| Formula | System | Theory | Result |
|---|---|---|---|
| isolated neutral Fe–Tc atom pair | lowest of the calculated electronic states | scalar-relativistic r2SCAN | energy of the highest occupied orbital at an internuclear distance of 0.25 Å -3.27 eV; energy of the highest occupied orbital at an internuclear distance of 0.3 Å -4.37 eV; energy of the highest occupied orbital at an internuclear distance of 0.35 Å -3.97 eV; energy of the highest occupied orbital at an internuclear distance of 0.4 Å -3.52 eV; energy of the highest occupied orbital at an internuclear distance of 0.45 Å -3.62 eV; energy of the highest occupied orbital at an internuclear distance of 0.5 Å -3.76 eV |
| isolated neutral Nb–Re atom pair | lowest of the calculated electronic states | scalar-relativistic r2SCAN | energy of the highest occupied orbital at an internuclear distance of 1.4 Å -3.69 eV; energy of the highest occupied orbital at an internuclear distance of 1.5 Å -3.87 eV; energy of the highest occupied orbital at an internuclear distance of 1.6 Å -4.10 eV; energy of the highest occupied orbital at an internuclear distance of 1.8 Å -4.65 eV; energy of the highest occupied orbital at an internuclear distance of 2 Å -3.97 eV |
| an isolated pair of neutral S and W atoms | lowest electronic state found | scalar-relativistic r2SCAN | energy of the highest occupied orbital at an internuclear distance of 1.2 Å -4.00 eV; energy of the highest occupied orbital at an internuclear distance of 1.3 Å -4.89 eV; energy of the highest occupied orbital at an internuclear distance of 1.4 Å -4.86 eV; energy of the highest occupied orbital at an internuclear distance of 1.5 Å -4.72 eV; energy of the highest occupied orbital at an internuclear distance of 1.6 Å -4.72 eV; energy of the highest occupied orbital at an internuclear distance of 1.8 Å -4.95 eV |
| an isolated pair of neutral S and Zn atoms | lowest electronic state found | scalar-relativistic r2SCAN | energy of the highest occupied orbital at an internuclear distance of 1.8 Å -6.04 eV; energy of the highest occupied orbital at an internuclear distance of 2 Å -5.79 eV |
| isolated neutral Mn–Re atom pair | lowest of the calculated electronic states | scalar-relativistic r2SCAN | energy of the highest occupied orbital at an internuclear distance of 0.7 Å -4.66 eV; energy of the highest occupied orbital at an internuclear distance of 0.8 Å -4.33 eV; energy of the highest occupied orbital at an internuclear distance of 0.9 Å -4.29 eV; energy of the highest occupied orbital at an internuclear distance of 1 Å -4.27 eV; energy of the highest occupied orbital at an internuclear distance of 1.1 Å -3.52 eV; energy of the highest occupied orbital at an internuclear distance of 1.2 Å -3.55 eV |
| isolated neutral F–Os atom pair | lowest of the calculated electronic states | scalar-relativistic r2SCAN | energy of the highest occupied orbital at an internuclear distance of 0.2 Å -4.83 eV; energy of the highest occupied orbital at an internuclear distance of 0.25 Å -4.87 eV; energy of the highest occupied orbital at an internuclear distance of 0.3 Å -4.76 eV; energy of the highest occupied orbital at an internuclear distance of 0.35 Å -5.29 eV; energy of the highest occupied orbital at an internuclear distance of 0.4 Å -5.31 eV; energy of the highest occupied orbital at an internuclear distance of 0.45 Å -5.18 eV |
| isolated neutral Cl–Tc atom pair | lowest of the calculated electronic states | scalar-relativistic r2SCAN | energy of the highest occupied orbital at an internuclear distance of 2 Å -4.07 eV |
| isolated neutral Sr–La atom pair | lowest of the calculated electronic states | scalar-relativistic r2SCAN | energy of the highest occupied orbital at an internuclear distance of 1.4 Å -3.52 eV; energy of the highest occupied orbital at an internuclear distance of 1.5 Å -3.26 eV; energy of the highest occupied orbital at an internuclear distance of 1.6 Å -3.21 eV; energy of the highest occupied orbital at an internuclear distance of 1.8 Å -2.79 eV; energy of the highest occupied orbital at an internuclear distance of 2 Å -2.47 eV; energy of the highest occupied orbital at an internuclear distance of 2.2 Å -2.44 eV |